1. HfO2 (space group Pca21), Sr on Hf's site next to Sr on Hf's site, charge 0, spin 1, about C1 symmetry, nucleus: O with 1 O at 1.46 Å, 2 Hf at 2.09 to 2.56 Å and 2 Sr at 2.39 to 2.48 Å, part of the defect, 3.35 Å from the atom with the most spin: PBEsol on HSE06 geometries (remark: the electron may be partly the host's own) Fermi contact hyperfine coupling a$_{iso}$ of ¹⁷O 0.12 MHz, A$_{dip}$(¹⁷O) (A∥ = A$_{iso}$ + 2A_dip) -0.82 MHz, quadrupolar coupling constant χ of oxygen-17 -18.1 MHz, site spin magnetisation (Voronoi-cell integration) 0.008 electrons
2. monoclinic zirconia, Ta replacing Zr paired with Ge replacing Zr (TaZr–GeZr), charge 0, spin 1/2, about C1 symmetry, nucleus: O with 3 Zr at 2.09 to 2.18 Å, 2.54 Å from the atom with the most spin: PBEsol on HSE06 geometries (remark: this charge is never the stable one) Fermi contact hyperfine coupling a$_{iso}$ of ¹⁷O -30.9 MHz, A$_{dip}$(¹⁷O) (A∥ = A$_{iso}$ + 2A_dip) -5.24 MHz, quadrupolar coupling constant χ of oxygen-17 -1.35 MHz, site spin magnetisation (Voronoi-cell integration) 0.047 electrons
3. B1 magnesium oxide, Ge replacing Mg (GeMg), charge +1, spin 1/2, about Oh symmetry, nucleus: O with 1 Ge at 2.08 Å and 5 Mg at 2.13 to 2.15 Å, 2.08 Å from the atom with the most spin, mean of 6 alike: r2SCAN on HSE06 geometries (remark: this charge is never the stable one; in a test radical the isotropic part was over 25% off the all-electron value) Fermi contact hyperfine coupling a$_{iso}$ of ¹⁷O -95.4 MHz, A$_{dip}$(¹⁷O) (A∥ = A$_{iso}$ + 2A_dip) -15.1 MHz
4. α-Al2O3 (space group R-3c), Au on Al's site, charge +1, spin 1/2, about C1 symmetry, nucleus: O with 3 Al at 1.82 to 1.95 Å and 1 Au at 2.10 Å, 2.1 Å from the atom with the most spin: HSE06 Fermi contact hyperfine coupling a$_{iso}$ of ¹⁷O -82.4 MHz, A$_{dip}$(¹⁷O) (A∥ = A$_{iso}$ + 2A_dip) -37.4 MHz, quadrupolar coupling constant χ of oxygen-17 -4.12 MHz, nuclear quadrupole coupling asymmetry η 0.74, site spin magnetisation (Voronoi-cell integration) 0.210 electrons, atomic s spin population ρ$_s$ (PAW sphere) 0.011 electrons
5. cubic yttrium oxide (space group Ia$\bar{3}$), Cu replacing Y (CuY), charge +2, spin 1, on the Y site with 6 O at a mean 2.28 Å, about C1 symmetry, nucleus: O with 4 Y at 2.24 to 2.33 Å, 2.8 Å from the atom with the most spin: DD-PBE0 on HSE06 geometries (remark: a lower, rearranged state exists) Fermi contact hyperfine coupling a$_{iso}$ of ¹⁷O -2.12 MHz, A$_{dip}$(¹⁷O) (A∥ = A$_{iso}$ + 2A_dip) -3.09 MHz, quadrupolar coupling constant χ of oxygen-17 -0.86 MHz, site spin magnetisation (Voronoi-cell integration) 0.033 electrons
6. HZO (space group Pc), Ti replacing Hf paired with Mg replacing Hf (TiHf–MgHf), polar orthorhombic phase, Hf and Zr in alternate (001) planes, charge -1, spin 1/2, about C1 symmetry, nucleus: O with 1 Mg at 2.10 Å, 1 Hf at 2.28 Å and 1 Zr at 2.29 Å, with the most spin: r2SCAN on HSE06 geometries (remark: this charge is never the stable one; in a test radical the isotropic part was over 25% off the all-electron value) Fermi contact hyperfine coupling a$_{iso}$ of ¹⁷O -95.9 MHz, A$_{dip}$(¹⁷O) (A∥ = A$_{iso}$ + 2A_dip) -119 MHz
7. anatase TiO2 (space group I41/amd), Cr on Ti's site, charge 0, spin 1, about C2v symmetry, nucleus: O with 3 Ti at 1.93 to 1.98 Å, 3.8 Å from the atom with the most spin, mean of 4 alike: HSE06 Fermi contact hyperfine coupling a$_{iso}$ of ¹⁷O 0.33 MHz, A$_{dip}$(¹⁷O) (A∥ = A$_{iso}$ + 2A_dip) 0.20 MHz, quadrupolar coupling constant χ of oxygen-17 -1.28 MHz, nuclear quadrupole coupling asymmetry η 0.58, site spin magnetisation (Voronoi-cell integration) -0.003 electrons, integrated p spin density inside the atomic PAW sphere -0.002 electrons
8. hexagonal lanthanum oxide (space group P$\bar{3}$m1), Ni replacing La (NiLa), charge -1, spin 1, about C3v symmetry, nucleus: O with 1 Ni at 2.00 Å and 3 La at 2.33 Å, 2.0 Å from the atom with the most spin: HSE06 Fermi contact hyperfine coupling a$_{iso}$ of ¹⁷O -18.0 MHz, A$_{dip}$(¹⁷O) (A∥ = A$_{iso}$ + 2A_dip) -6.42 MHz, quadrupolar coupling constant χ of oxygen-17 -3.15 MHz, nuclear quadrupole coupling asymmetry η 0.00, site spin magnetisation (Voronoi-cell integration) 0.069 electrons, atomic s spin population ρ$_s$ (PAW sphere) 0.004 electrons
9. cassiterite (tin dioxide), Au replacing Sn (AuSn), charge -1, spin 1, about D2h symmetry, nucleus: O with 2 Sn at 2.02 Å and 1 Au at 2.13 Å, 2.13 Å from the atom with the most spin, mean of 2 alike: DD-PBE0 on HSE06 geometries (remark: the ground state is unsure) Fermi contact hyperfine coupling a$_{iso}$ of ¹⁷O -59.8 MHz, A$_{dip}$(¹⁷O) (A∥ = A$_{iso}$ + 2A_dip) -10.5 MHz, quadrupolar coupling constant χ of oxygen-17 7.59 MHz, site spin magnetisation (Voronoi-cell integration) 0.127 electrons
10. antiferrodistortive strontium titanate, Os replacing Ti (OsTi), charge +3, spin 1/2, about C1 symmetry, nucleus: O with 1 Os at 1.82 Å, 1 Ti at 2.22 Å and 2 Sr at 2.77 to 2.82 Å, 1.82 Å from the atom with the most spin: HSE06 (remark: some of the distortion may be the host's own) Fermi contact hyperfine coupling a$_{iso}$ of ¹⁷O 2.17 MHz, A$_{dip}$(¹⁷O) (A∥ = A$_{iso}$ + 2A_dip) -2.33 MHz, quadrupolar coupling constant χ of oxygen-17 -1.22 MHz, nuclear quadrupole coupling asymmetry η 0.03, site spin magnetisation (Voronoi-cell integration) -0.026 electrons, atomic s spin population ρ$_s$ (PAW sphere) -0.001 electrons
11. rutile GeO2 (space group P42/mnm), Al on Ge's site next to Ga on Ge's site, charge 0, spin 1, about Cs symmetry, nucleus: O with 1 Ge at 1.95 Å, 1 Al at 2.00 Å and 1 Ga at 2.06 Å, with the most spin: HSE06 Fermi contact hyperfine coupling a$_{iso}$ of ¹⁷O -27.0 MHz, A$_{dip}$(¹⁷O) (A∥ = A$_{iso}$ + 2A_dip) -64.2 MHz, quadrupolar coupling constant χ of oxygen-17 -12.5 MHz, nuclear quadrupole coupling asymmetry η 0.28, site spin magnetisation (Voronoi-cell integration) 0.847 electrons, atomic s spin population ρ$_s$ (PAW sphere) 0.013 electrons
12. hafnon (hafnium silicate), Fe replacing Hf (FeHf), charge +1, spin 7/2, about C1 symmetry, nucleus: O with 1 Si at 1.66 Å and 1 Hf at 2.13 Å, 2.82 Å from the atom with the most spin: PBEsol on HSE06 geometries (remark: not a gapped ground state in this method) Fermi contact hyperfine coupling a$_{iso}$ of ¹⁷O -3.38 MHz, A$_{dip}$(¹⁷O) (A∥ = A$_{iso}$ + 2A_dip) -11.1 MHz, quadrupolar coupling constant χ of oxygen-17 -6.78 MHz, site spin magnetisation (Voronoi-cell integration) 0.496 electrons
13. disilicon dinitride oxide (space group Cmc2$_1$), P replacing Si paired with Al replacing Si (PSi–AlSi), charge -1, spin 1/2, about C1 symmetry, nucleus: O with 2 Si at 1.61 to 1.62 Å, 3.88 Å from the atom with the most spin: r2SCAN on HSE06 geometries (remark: this charge is never the stable one; in a test radical the isotropic part was over 25% off the all-electron value) Fermi contact hyperfine coupling a$_{iso}$ of ¹⁷O -9.71 MHz, A$_{dip}$(¹⁷O) (A∥ = A$_{iso}$ + 2A_dip) -0.83 MHz